DFT results

When the etch step (*CH2)SiF2(CH3) + HCl(g) → *CH3 + SiClF2(CH3)(g) (HCl breaking the last Si-C back bond) on α-cristobalite SiO2(101) with 4.9 single silanols per nm² (1.63 nm² cell) is calculated with r²SCAN+rVV10, the Si-Cl distance at the transition state (a bond that the reaction forms) is 2.71 Å, the C-H distance at the transition state (a bond that the reaction forms) is 1.16 Å, the chlorine–hydrogen separation in the transition state for the bond that breaks is 2.00 Å and the silicon–carbon separation in the transition state for the bond that breaks is 2.20 Å.

We ran r²SCAN-D4//ωB97X-D3(BJ) on the gas-phase dissociative electron attachment e⁻ + MeSO3H → CH3SO3⁻ + H (parent molecule: methanesulfonic acid) (remark: not checked against measurements) and found that its thermodynamic threshold (T = 0 K) is 0.19 eV.

We ran RPBE on rescaled r²SCAN geometries on B trapped at a vacancy of C in TiC [Fm-3m] (remark: not checked against measurements) and found that its common logarithm of the vacancy content per matrix atom that puts half of the B in B–vacancy complexes at 100 °C is -15.7, its common logarithm of the vacancy content per matrix atom that puts half of the B in B–vacancy complexes at 400 °C is -8.8 and its common logarithm of the vacancy content per matrix atom that puts half of the B in B–vacancy complexes at 800 °C is -5.6.

We ran HSE06 on Au_Cd in CdTe (cadmium(II) telluride) and found that its Au–Te nearest-neighbour bond length for charge 0 is 2.73 Å, its Δr(Au) from the lattice site, q = 0 is 0.05 Å, its Au–Te nearest-neighbour bond length for charge -1 is 2.73 Å and its Δr(Au) from the lattice site, q = -1 is 0.04 Å.

We ran RPBE at r²SCAN's lattice on Sr_Hf–C_O in monoclinic hafnium(IV) oxide (charge state -2, 3-fold coordinated O site, C1 symmetry) and found that its bond length r(C–O) in the defect centre is 1.635 Å.

When gaseous Ir(MeCp)2 (name: bis(methylcyclopentadienyl)iridium) is calculated with r²SCAN-D4//ωB97X-D3(BJ) (remark: not checked against measurements), the IE_v is 4.41 eV, the adiabatic ionization potential is 3.91 eV, the electron affinity (adiabatic) is 0.45 eV and the E(neutral) − E(anion) at the anion's equilibrium geometry is 1.19 eV.

When an intermediate of the gas-phase oxidative addition Ru(C2H5)Cp(CO) + CH4 → RuH(C2H5)(CH3)Cp(CO) (singlet, with both the old and the new bonds) is calculated with PBE0-D3(BJ)//ωB97X-D3(BJ) (remark: not checked against measurements), the ΔH(298 K) relative to separated reactants is 40.9 kJ mol⁻¹.

We ran r2SCAN on W_In in bixbyite diindium trioxide [Ia-3, cubic] (lowest-energy configuration for each charge state) (remark: not checked against measurements) and found that its defect relaxation volume in charge state +3 at E_F = E_VBM is 1.3 Å³, its defect relaxation volume in charge state +3 at E_F = E_CBM is 17.5 Å³, its biaxial strain coefficient of the defect formation energy ((001) plane, tensile positive), lowest value over all orientations, charge state +3, Fermi energy at the valence-band edge is -26 meV/%, its max. slope of formation energy vs. (001) biaxial tensile strain across orientational variants of the defect, q = +3, E_F = VBM is -8 meV/%, its lowest slope of formation energy vs. tensile strain among defect orientations, uniaxial stress along [110], charge +3, Fermi level at the valence band maximum is -11 meV/% and its maximum strain derivative of the defect formation energy over orientations, uniaxial tension along [110], charge state +3, Fermi level at the VBM is -3 meV/%.

When Ni_La in hexagonal lanthanum sesquioxide is calculated with r²SCAN with HSE06 band edges (remark: a further charge may be stable; the carriers may be the host's own; a charge may not be stable; this method missed its lab check), the most positive stable charge is 3 e.

When the Ti–Ru pair (neutral atoms, isolated) (lowest electronic state found, head-on collision, vs. center-of-mass energy) is calculated with scalar-relativistic r²SCAN (remark: not checked against measurements), the closest-approach distance at 300 eV is 0.796 Å, the closest-approach distance at 1000 eV is 0.587 Å and the closest-approach distance at 3000 eV is 0.4043 Å.

When a surface O atom (bonded to Ru, and to Si of the adsorbate; 0.9 Å above the adsorbate-free surface's top heavy atom) beside reacted SiBr4 (split into Br2Si (on O and Ru) and 2 × Br (on Ru)) on O-precovered Ru(0001) (0.25 ML, hcp sites, 2×2) (adsorption density 0.99 nm⁻²) is calculated with PBEsol ΔSCF on r²SCAN+rVV10 geometries (remark: its lab check passed, but had no case like this; other products may be lower), the binding energy of the O 1s photoemission line (zero at the Fermi level, calibrated using one measured line) is 529.41 eV.

When the V–Zr pair (neutral atoms, isolated) (for the lowest state found, signed by the polarity of the zirconium end) is calculated with scalar-relativistic r²SCAN, the μ(R = 1.2 Å) is 0.14 D, the μ(R = 1.3 Å) is 0.02 D, the μ(R = 1.4 Å) is 0.03 D, the μ(R = 1.5 Å) is 0.65 D, the μ(R = 1.6 Å) is 0.58 D and the μ(R = 1.8 Å) is 0.81 D.

We ran ωB97M-V/SMD//B3LYP-D4 with 12 explicit outer waters plus a DLPNO-CCSD(T) correction found without them on the proton dissociation step [Ga(HO2)(H2O)5]^2+ <=> [Ga(HO2)(OH)(H2O)4]^+ + H^+ in water (ligand, in any protonation state: peroxide) (remark: the same calculation in ωB97M-V/SMD missed its lab check; the method's mean absolute error on like measurements is 1.9 log units) and found that its pKa (25 °C) is 5.4.

We ran B2GP-PLYP-D3(BJ)//ωB97X-D3(BJ) on the gas-phase ion-pair formation e⁻ + AlMe(dmae) → AlMe⁺ + dmae⁻ + e⁻ (dmae: 2-dimethylaminoethoxo) (remark: not checked against measurements) and found that its thermodynamic threshold (T = 0 K) is 10.05 eV.

When the reaction Si-F + H2O → Si-OH + HF of one molecule with one Si-F bond in amorphous fluorinated silicon oxide (SiOF) with 7 at.% fluorine (simulation cell Si36F8O68) (single representative bond, r = 1.58 Å, attacked Si: r(Si-F) = 1.58 Å, r(Si-O) = 1.60/1.62/1.62 Å, leaving F: bound to 1 Si) is calculated with r²SCAN+rVV10 (remark: not checked against measurements; the glass is a bond-switching model), the energy of the pre-reaction complex relative to the gas-phase molecule and the bare glass is -0.45 eV.

When Si-H bond cleavage in Si(GeH3)(SiH3)(OH)-H (SiGe cluster model) by aqueous OH⁻ (1 M etchant, 3 more waters treated explicitly, associative channel) is calculated with B3LYP-D4/C-PCM (remark: this method missed its lab check), the Gibbs free energy rise ΔG (25 °C, between the two barrier-defining points of ωB97M-V) is 67.3 kJ mol⁻¹.

We ran r²SCAN+rVV10 on the ligand transfer F* + HI → I* + HF, which hands I to a top Zn atom (originally bonded to 4 F and 1 O) on fluorinated (10-10) facet of wurtzite-phase ZnO carrying 11.9 F per square nanometre (1.34 nm² slab cell) (remark: the surface is metastable, as it has a lower form) and found that its I-Zn separation at the saddle point (bond formed in the reaction) is 4.00 Å, its H-F separation at the saddle point (bond formed in the reaction) is 1.24 Å, its interatomic H-I distance in the activated complex (bond cleaved by the reaction) is 1.82 Å, its interatomic F-Zn distance in the activated complex (bond cleaved by the reaction) is 2.07 Å and its lower-bound estimate of the imaginary harmonic frequency at the transition state is 160 cm-1.

When Sc_Ga in α-gallium sesquioxide is calculated with r2SCAN, the Sc–O nearest-neighbour bond length for charge 0 is 2.02 Å and the Δr(Sc) from the lattice site, q = 0 is 0.03 Å.

We ran ωB97M-V/SMD//B3LYP-D4 on the hydrolysis by H2O(l) of the P–O linkage in phosphosilicate glass modeled as the PO(OH)2-OSi(OH)3 cluster (3 further explicit waters, in pure water, a second alternative to the lowest path found, dissociative path) (remark: this method missed its lab check; rough, as a constrained structure stands in for a saddle) and found that its activation free energy at 25 °C (largest rise from the reactants or any earlier minimum) is 158.9 kJ mol⁻¹.

We ran r²SCAN+rVV10 on an unsupported (100) nanosheet comprising 8 cationic layers of t-Hf0.5Zr0.5O2 (P42/nmc) (orientation given for a 3.6 Å × 3.6 Å × 5.2 Å cell, alternating hafnium and zirconium planes, biaxial strain ε = -3%, bare surfaces) (remark: not checked against measurements; the film left that phase as it relaxed, and what it became depends on the search) and found that its mean cation–anion bond length in cation layer 1 (numbered from the higher-vacuum-level side) is 2.109 Å, its mean cation–anion bond length in cation layer 2 (numbered from the higher-vacuum-level side) is 2.118 Å, its mean cation–anion bond length in cation layer 3 (numbered from the higher-vacuum-level side) is 2.139 Å, its mean cation–anion bond length in cation layer 4 (numbered from the higher-vacuum-level side) is 2.128 Å, its mean cation–anion bond length in cation layer 5 (numbered from the higher-vacuum-level side) is 2.127 Å and its mean cation–anion bond length in cation layer 6 (numbered from the higher-vacuum-level side) is 2.141 Å.

We ran ωB97M-V/SMD//B3LYP-D4 on the wet-etch step in which HF and H3O⁺ in water jointly break the Zr-O bond of the ZrO2 cluster model Zr(OH)2F-OZr(OH)3 (via initial addition of the incoming ligand to the metal, 1 M etchant as a preformed complex, 3 added explicit waters) (remark: this method missed its lab check; includes the metal's uptake of water; the metal may hold too few waters; forms with a further bridge, which can be much lower, were left out) and found that its G_rel of the reactant complex (RC) at 25 °C, with the infinitely separated reactants set to zero is -112.2 kJ mol⁻¹, its relative Gibbs energy of TS1 (Zr-F formation, 25 °C, separated reactants taken as zero) is -95.7 kJ mol⁻¹, its free energy of intermediate 1 (bond not yet cleaved, new ligand other than water bound to the metal) at 25 °C with respect to the separated reactants is -174.7 kJ mol⁻¹, its Gibbs energy ΔG at 25 °C of transition state 2 (2 hydrogen transfers) referenced to infinitely separated reactants is -116.6 kJ mol⁻¹, its relative Gibbs energy ΔG of INT2 (bond uncleaved, incoming non-water group bound to the metal, 25 °C, separated reactants as zero) is -183.1 kJ mol⁻¹ and its free-energy change from the separated reactants to the third intermediate at 25 °C (scissile bond intact, incoming non-water group coordinated to the metal) is -130.3 kJ mol⁻¹.

We ran r²SCAN+rVV10 on manganese-doped Hf0.5Zr0.5O2 in the polar Pca2_1 phase, Mn on 6.25% of cation sites with compensating V_O on 3.12% of O sites (fully relaxed Hf15Zr15Mn2O62 supercell, one special quasi-random structure) and found that its ρ is 7.961 g/cm3 and its effective phonon frequency of the polar modes is 304 cm-1.

When substitutional Al (Ru site, 0.2 Å deep) in Ru/Si-terminated RuSi(110) (CsCl prototype) is calculated with r²SCAN+rVV10 on rescaled rev-vdW-DF2 geometries (remark: the same calculation in rev-vdW-DF2 missed its lab check on pure metals), the Al_Ru defect formation energy with chemical potentials from solid Al and solid Ru is 1.05 eV and the segregation energy relative to the equivalent site 4.2 Å below the surface (negative if this site is favored) is -1.53 eV.

We ran a collision-limit estimate on PBE0-D3(BJ) with Lindemann falloff on the gas-phase reaction CH2CHCCH → CHCHCCH + H (remark: not checked against measurements) and found that its lg(k_upper / s⁻¹) at 300 °C, 100 Pa of N2 is -24.8.

We ran binary-encounter-Bethe (BEB) theory on Hartree-Fock orbitals with an ωB97M-V threshold on gaseous TeO2(OH)2 (name: dihydroxodioxotellurium) (remark: not checked against measurements) and found that its total ionisation cross section σ_ion for 100 eV electrons is 9.05 Å², its total ionisation cross section σ_ion for 200 eV electrons is 7.83 Å², its total ionisation cross section σ_ion for 500 eV electrons is 4.91 Å² and its total ionisation cross section σ_ion for 1000 eV electrons is 3.06 Å².

When Si(OH)2F–OSiH3 + H2O (aqueous Si–O cleavage assisted by H3PO4, SiO2 cluster model) (1 M etchant, 3 more waters treated explicitly, associative channel) is calculated with ωB97M-V/SMD//B3LYP-D4 (remark: this method missed its lab check), the ΔE_el(separated reactants → TS4, Si–O scission) is -12.4 kJ mol⁻¹ and the ΔE_el(separated reactants → product complex) is -39.2 kJ mol⁻¹.

When the reaction Co(acac)3(g) + 2 SiH3N(CH3)2(g) → CoSi2(s) + 2 HN(CH3)2(g) + 2 CH3CCH(g) + 3 CH2CO(g) + 3 CO(g) + 11/2 H2(g) (acac: acetylacetonate) is calculated with rev-vdW-DF2 (remark: this method missed its lab check, putting depositions too far uphill), the ΔE_el for the reaction is 12.29 eV, the ΔG_rxn (200 °C, each gas at 1 bar) is 1.95 eV, the ΔG_rxn (300 °C, each gas at 1 bar) is 0.09 eV and the ΔG_rxn (400 °C, each gas at 1 bar) is -1.76 eV.

When a Zn atom (bonded to 5 O; to 4 O without the defect; 2.32 Å from the defect) at interstitial H (charge +1; as a hydroxyl; nearest metals Zn at 2.3 Å, Ga at 2.5 Å, In at 2.7 Å, Zn at 2.8 Å and Ga at 3.0 Å) in amorphous 1:2:1 indium-gallium-zinc oxide is calculated with LAK on r²SCAN geometries (remark: such values missed their lab check; a learned potential made the glass; includes a lasting rearrangement of the glass; the sign means little, as η is near 1), the ⁶⁷Zn C_Q is 22.8 MHz.

When a surface Ru atom (bonded to 6 Al and 4 Ru, and to Si of the adsorbate; 0.1 Å above the adsorbate-free surface's top heavy atom) beside intact adsorbed SiH3 on bare RuAl(110) (coverage 1.00 per nm²) is calculated with PBEsol ΔSCF on r²SCAN+rVV10 geometries (remark: its lab check passed, but had no case like this; partly dissociated, with a bond stretched by over 18%; at best metastable, as a reacted form is lower), the Ru 3d5/2 BE shift from the substrate signal is 0.13 eV.

We ran HSE06 on a Si atom (bonded to 4 O at 1.60 to 1.67 Å; 4.2 Å from the defect's centre; 1.1 Å into the amorphous SiO2 from the interface) at an O vacancy with added N (charge +4; spin moment 1 μB; 0.4 Å into the amorphous SiO2 from the interface) in a stack of amorphous InGaZnO4 capped with amorphous SiO2 (remark: one small model of the interface; includes a wider rearrangement of the stack; atoms move off their sites; the passivant doesn't stay bonded at the defect) and found that its IAO atomic charge of silicon in the electronic ground state is 1.78 e.

When the reaction Hf(OtBu)4 → C16H35HfO4* + H* (by C-H scission; Hf(OtBu)4 = tetrakis(tert-butoxo)hafnium) at a full inhibitor layer of ethanol (bound by EtOH → C2H5O* + ½ H2; 6.7 per nm²), less one molecule per cell, on bare (110) face of tungsten (supercell area 1.48 nm², p_gas = 10 Pa) is calculated with transition-state theory on r²SCAN+rVV10 (remark: not checked against measurements; an unconfirmed saddle; assumes that the H is carried off; the inhibitors move aside, over an unknown barrier; the reference layer relaxed to a lower form; with estimated vibrations), the log10 of the net rate per site in s⁻¹ at 150 °C, ignoring competing reactions is -18.3, the log10 of the net rate per site in s⁻¹ at 250 °C, ignoring competing reactions is -16.2 and the log10 of the net rate per site in s⁻¹ at 350 °C, ignoring competing reactions is -14.7.

We ran rev-vdW-DF2 on subsurface interstitial F under the Al(111) surface (2.0 F atoms/nm², most stable site up to 2.15 Å deep) (remark: this method missed its lab check on pure metals; reference state: has an imaginary mode, so a lower structure may lie near) and found that its E − E(F on surface) is 1.43 eV.